We ran r²SCAN on CdHfF6 (space group P4/mmm, tetragonal) (-1.5% (001) biaxial strain) and found that its refractive index at 193 nm is 1.628 and its extinction coefficient at 193 nm is 0.157.